Simulation summary

According to DFT (PBEsol), Mo2Ag2Cu intermetallic (I4mm) (at 8 GPa) (remark: without LO-TO splitting) has a highest-frequency Γ mode without LO–TO splitting of 250 1/cm. According to HISS, the copper oxide Cu3O (P-31m) (at 3 GPa) has a frequency of the lowest Γ-point optical mode (negative values denote imaginary frequencies) of 109.7 1/cm.